Simulation summary

| compound | symmetry | case | method | remark | result |
|---|---|---|---|---|---|
| silver scandium indium sulfide (Ag2ScInS4) | I-4 | +3.6% shear strain between [001] and [100] | GGA-PBEsol | - | total energy per atom referenced to zero strain 1.451 meV per atom; τ_shear 0.554 GPa |
| Zr5TiSi4 | P4/m | - | r2SCAN+SOC | - | E_f -0.9 eV/atom |
| Sc3Ti3In2 | Amm2 | - | HSE06 | - | electronic density of states near the Fermi level (within about 0.2 eV) 0.331 states/eV per atom; spin polarization near the Fermi level 56.24 %; maximum site-projected spin moment 1.653 Bohr magnetons |
| MgScNO | P4/mmm | at 3 GPa | r²SCAN | - | a 3.099 Å; c-axis lattice parameter 4.348 Å; D_calc 3.946 g/cm3; average nearest-neighbour interatomic distance 2.174 Å; shortest bond length from Mg to its first coordination sphere 2.174 Å; maximum first-shell Mg–neighbour separation r_max 2.192 Å |
| TiGeO4 | I-4m2 | -1% biaxial strain in the (001) plane | SCAN+rVV10 | - | total energy per atom referenced to zero strain 3.721 meV per atom; ⟨σ_∥⟩ (tension positive) -3.521 GPa |
| half-Heusler ScPdSb | - | - | PBEsol+DMFT | - | maximum dynamically screened moment of a d shell in the paramagnetic state 0.007 Bohr magnetons; highest instantaneous on-site magnetic moment of the d electrons 0.733 Bohr magnetons |
| MgCdV2O7 | C2 | - | r²SCAN | - | mean bond length at the Cd site for 6-fold coordination 2.363 Å; mean bond length at the Mg site for 6-fold coordination 2.100 Å |
| Zr2PdSb3 | P-4m2 | - | r²SCAN | - | electronic density of states near the Fermi level (within about 0.2 eV) 0.460 states/eV per atom; Drude ħω_p (rms average over x, y and z) 3.853 eV; ω_p (basal plane) 4.600 eV; intraband plasma frequency ω_p (E ∥ c) 1.486 eV; directionally averaged resistivity–mean free path product 20.01 10⁻¹⁶ Ω m²; ρλ figure of merit for basal-plane transport 14.60 10⁻¹⁶ Ω m² |
| Li2Ca2BrCl5 | P1 | - | r²SCAN | doubtful | electron effective mass 0.44 m_0 |
| Fe2Zn2OSe3 | C222 | - | r²SCAN | - | E_f -0.7 eV/atom |
| WTi2S5Te | P3m1 | on the lattice of WMo2S5Te | rVV10 | - | electronic density of states near the Fermi level (within about 0.2 eV) 0.552 states/eV per atom; spin polarization near the Fermi level 30.15 %; maximum site-projected spin moment 0.372 Bohr magnetons |
| Ba3ZnN2O | P4/mmm | - | GGA-PBEsol | - | lowest optical phonon frequency at Γ (imaginary shown as negative) 40.65 cm-1 |
| La3FeNiAu2 intermetallic | Cm | - | GGA-PBEsol | not the ground state | V/N 23 Å3/atom |
| Hg2ZnSSe2 | Imm2 | - | Stillinger-Weber (force field) | - | lowest optical phonon frequency at Γ (imaginary shown as negative) 57.91 cm-1 |
| ZnInAlSeS3 | P1 | - | r²SCAN | - | electron effective mass 0.24 m_0 |
| ordered Mg0.5Hg0.5PbTe2 | Pm | - | TASK | - | electron effective mass 0.21 m_0 |